According to G0W0 from r2SCAN, tetragonal BaWS$_4$ (I-4) has a theoretical G0W0 band gap of 2.78 eV.
At the RPBE level, the (10-10) surface of AcPd2Ga3 (P6/mmm) shows a RPBE dissociative adsorption energy of CH$_4$ (adjacent fragments) of 0.65 eV.